Simulation summary

Formula  Space group  Case  Theory  Remark  Result
Cl6CuNiRb2  P-3m1  -  revTPSS  -  N(E) within ~0.2 eV of EF 0.478 states/eV per atom; spin polarization near the Fermi level -97.22 %; maximum spin magnetic moment on a single atom 1.514 μB
FeNiPd2  P2/m  -  WC  -  N(E) within ~0.2 eV of EF 0.974 states/eV per atom; average band velocity magnitude at EF 3.038 10⁵ m/s; spin polarization near the Fermi level -69.65 %; maximum spin magnetic moment on a single atom 3.084 μB
Ba2CuPt  R3m  (0001)-plane biaxial strain: -0.75%  MS1  -  N(E) within ~0.2 eV of EF 0.863 states/eV per atom; average band velocity magnitude at EF 3.255 10⁵ m/s
Au4Ti  I4/m  +2% biaxial (001) strain at constant perpendicular cell length  DFT-PBEsol  doubtful: the average over energy may be far from the value at the Fermi level itself, and can even change the other way  N(E) within ~0.2 eV of EF 0.665 states/eV per atom
β-WB  Cmcm  -1.2% biaxial strain in the (001) plane  DFT-HSE06  -  N(E) within ~0.2 eV of EF 0.299 states/eV per atom; average band velocity magnitude at EF 8.380 10⁵ m/s; strain energy 6.332 meV atom⁻¹; average in-plane stress (tensile positive) -8.316 GPa
ordered Ta0.5Nb0.5C  P-6m2  pressure: 5 GPa  optB88-vdW  -  N(E) within ~0.2 eV of EF 0.394 states/eV per atom; average band velocity magnitude at EF 4.482 10⁵ m/s
Ca2Cr2N3  C2/m  -  DFT-PBEsol  -  N(E) within ~0.2 eV of EF 0.569 states/eV per atom
AgAu2CoIn  P3m1  -  vdW-DF  -  N(E) within ~0.2 eV of EF 0.847 states/eV per atom; spin polarization near the Fermi level -51.62 %; maximum spin magnetic moment on a single atom 1.236 μB